{"formula": "In2Ga2TeS3", "sg": "R3m", "xc": "r2SCAN+rVV10+SOC", "remark": "doubtful: it includes the strain energy of another functional's geometry", "enthalpy of mixing ΔH_mix from the R3m end members InGaS2 and InGaTe2 [meV atom⁻¹]": 68.90}